First-principles data

| compound | symmetry | case | functional | surface energy σ [J/m²] |
|---|---|---|---|---|
| monoclinic InGaTe₃ | C2, monoclinic | (100) surface plane, slab thickness = 12.8 Å | r²SCAN | 0.31 |
| monoclinic BaPdO₃ | C2/m, monoclinic | (100) surface plane, slab thickness = 9.7 Å | CHGNet 0.3.0 (machine-learned potential) | 0.33 |